Computed values

crystal & symmetry & system & functional & remark & result \\
\hline
monoclinic hafnium oxide & P2$_{1}$/c & tantalum interstitial, spin-polarized, total moment 1 μB at charge state -2 and 0 μB at charge state -3 & DFT-HSE06 & one charge is never the lowest (negative U); such values missed their lab check & relaxation energy (charge -2, from the geometry of charge -3) 0.70 eV; Huang Rhys factor (charge -2, from the geometry of charge -3) 30; effective phonon energy (charge -2, along the -2/-3 configuration coordinate) 16 meV; relaxation energy (charge -3, from the geometry of charge -2) 0.90 eV; Huang Rhys factor (charge -3, from the geometry of charge -2) 41; effective phonon energy (charge -3, along the -2/-3 configuration coordinate) 16 meV \\
4H-SiC & P63mc & Cl on C's site next to a vacancy of C, on the hexagonal site of C and the hexagonal site of C, net spin 1 μB at charge +2 and 0 μB at charge +1, in a metastable form at charge +2 & HISS & such values missed their lab check & relaxation energy (charge +2, from the geometry of charge +1) 0.57 eV; Huang Rhys factor (charge +2, from the geometry of charge +1) 12; effective phonon energy (charge +2, along the +2/+1 configuration coordinate) 41 meV; relaxation energy (charge +1, from the geometry of charge +2) 0.60 eV; Huang Rhys factor (charge +1, from the geometry of charge +2) 12; effective phonon energy (charge +1, along the +2/+1 configuration coordinate) 46 meV \\
beta-silicon nitride & P6$_{3}$/m & iridium incorporated on the silicon sublattice, spin-polarized, total moment 0 μB at charge state +1 and 1 μB at charge state 0 & HISS & such values missed their lab check & relaxation energy (charge +1, from the geometry of charge 0) 0.80 eV; Huang Rhys factor (charge +1, from the geometry of charge 0) 17; effective phonon energy (charge +1, along the +1/0 configuration coordinate) 39 meV; relaxation energy (charge 0, from the geometry of charge +1) 0.85 eV; Huang Rhys factor (charge 0, from the geometry of charge +1) 17; effective phonon energy (charge 0, along the +1/0 configuration coordinate) 41 meV \\
diamond cubic silicon & Fd$\bar{3}$m & germanium interstitial, total magnetic moment 1 μB for q = +1 and 0 μB for q = 0, metastable configuration at q = +1 & DFT-HSE06 & one charge is never the lowest (negative U); such values missed their lab check & relaxation energy (charge +1, from the geometry of charge 0) 0.24 eV; Huang Rhys factor (charge +1, from the geometry of charge 0) 23; effective phonon energy (charge +1, along the +1/0 configuration coordinate) 10 meV; relaxation energy (charge 0, from the geometry of charge +1) 0.34 eV; Huang Rhys factor (charge 0, from the geometry of charge +1) 23; effective phonon energy (charge 0, along the +1/0 configuration coordinate) 15 meV \\
quartz (silica) & P3$_{2}$21 & gallium–hydrogen complex (Ga$_{\mathrm{Si}}$–H$_{\mathrm{i}}$), total magnetic moment 1 μB for q = -1 and 0 μB for q = -2, metastable configuration at q = -2 & DFT-r2SCAN & it has rearranged away from the named sites; one charge is never the lowest (negative U); the pair isn't bound at some charges; such values missed their lab check & relaxation energy (charge -1, from the geometry of charge -2) 2.20 eV; Huang Rhys factor (charge -1, from the geometry of charge -2) 99; effective phonon energy (charge -1, along the -1/-2 configuration coordinate) 20 meV; relaxation energy (charge -2, from the geometry of charge -1) 1.81 eV; Huang Rhys factor (charge -2, from the geometry of charge -1) 56; effective phonon energy (charge -2, along the -1/-2 configuration coordinate) 28 meV \\